Hf3TiSe5Te3 (P3m1), at 8 GPa by BEEF-vdW => density of electronic states g(E) within roughly 0.4 eV on either side of the Fermi level 0.315 states/eV per atom
orthorhombic In3Nb (Fmmm) by HSE06 => density of electronic states g(E) within roughly 0.4 eV on either side of the Fermi level 0.145 states/eV per atom
Mg2RuIn3 (R-3m) by r2SCAN => density of electronic states g(E) within roughly 0.4 eV on either side of the Fermi level 0.397 states/eV per atom, frequency of the highest optical mode at Γ in the computed cell 264.9 cm^-1
tetragonal AlCLaY2 (P4/mmm) by SCAN+rVV10 => density of electronic states g(E) within roughly 0.4 eV on either side of the Fermi level 0.472 states/eV per atom
orthorhombic CoGe2 (Cmce), (001) biaxial strain, ε = -0.75% by OFR2 => density of electronic states g(E) within roughly 0.4 eV on either side of the Fermi level 0.421 states/eV per atom
monoclinic Mg3N6NbTa2 (C2/m) by rev-vdW-DF2 => density of electronic states g(E) within roughly 0.4 eV on either side of the Fermi level 0.316 states/eV per atom
monoclinic AgInO8Te2 (C2/m), in the unit cell of AgInSe2O8 by PBEsol => density of electronic states g(E) within roughly 0.4 eV on either side of the Fermi level 0.218 states/eV per atom
PbTiAlSnO6 (Pm) by LAK => density of electronic states g(E) within roughly 0.4 eV on either side of the Fermi level 0.201 states/eV per atom
tetragonal ordered TaGe0.5Si1.5 (P4/nmm), in the unit cell of W2GeSi3 by TM => density of electronic states g(E) within roughly 0.4 eV on either side of the Fermi level 0.265 states/eV per atom
orthorhombic Ga2Hf2VZn2Zr (C222) by PBEsol => density of electronic states g(E) within roughly 0.4 eV on either side of the Fermi level 0.687 states/eV per atom, modulus of rigidity (Hill average) 58.68 GPa, aggregate Young's modulus Y (VRH) 152.6 GPa, frequency of the highest optical mode at Γ in the computed cell 243.3 cm^-1, E_mix (ref. HfZrZnGa and HfVZnGa, both I-4m2) 25.64 meV per atom, Poisson's ratio (Voigt–Reuss–Hill average) 0.300
cubic In5Ni4Sn3 (P-43m) by r2SCAN => density of electronic states g(E) within roughly 0.4 eV on either side of the Fermi level 0.347 states/eV per atom, frequency of the highest optical mode at Γ in the computed cell 196.7 cm^-1
trigonal HfMo2N6Nb3 (P3m1) by r2SCAN => density of electronic states g(E) within roughly 0.4 eV on either side of the Fermi level 0.403 states/eV per atom